Computed values

According to PBE+U, perovskite NaCoF$_{3}$ has a calculated k-mesh bandgap (can be wider than the actual bandgap, values under 0.1 eV given as 0) of 3.44 eV.

At the DFT-r2SCAN level, K$_{2}$MgNiF$_{6}$ in P4/mmm shows a calculated k-mesh bandgap (can be wider than the actual bandgap, values under 0.1 eV given as 0) of 3.35 eV.

According to PBE+U, Ba3IrCr2O9 in P63/mmc has a calculated k-mesh bandgap (can be wider than the actual bandgap, values under 0.1 eV given as 0) of 0.55 eV.

According to DFT-r2SCAN, LiCaMnF6 in Cc has a calculated k-mesh bandgap (can be wider than the actual bandgap, values under 0.1 eV given as 0) of 0.95 eV.

At the PBE+U level, Ni$_{5}$TlF$_{12}$ in Cmmm shows a calculated k-mesh bandgap (can be wider than the actual bandgap, values under 0.1 eV given as 0) of 0.00 eV.

At the PBE+U level, EuPt$_{2}$NiGe$_{2}$ in P6$_{3}$/mmc shows a calculated k-mesh bandgap (can be wider than the actual bandgap, values under 0.1 eV given as 0) of 0.00 eV.

According to DFT-r2SCAN, Dy$_{2}$MnSbO$_{7}$ in Imma (remark: 4f levels left out) has a calculated k-mesh bandgap (can be wider than the actual bandgap, values under 0.1 eV given as 0) of 0.00 eV.

According to DFT-r2SCAN, K$_{2}$Ni$_{2}$Ge$_{2}$O$_{7}$ in P$\bar{3}$1m has a calculated k-mesh bandgap (can be wider than the actual bandgap, values under 0.1 eV given as 0) of 2.49 eV.